DFT results

Within DD-PBE0 on HSE06 geometries, La_Zr-Ta_Zr in monoclinic zirconia in P2_1/c (charge +1, spin 1/2, about C1 symmetry, nucleus: Zr with 7 O at 2.01 to 2.38 Å, 2.22 Å from the atom with the most spin) (remark: hardly checked against measurements for such a metal; a lower, rearranged state exists; the isotropic part lacks core polarization) is found to have an axial ⁹¹Zr hyperfine coupling b (A∥ = a + 2b) of -2.16 MHz.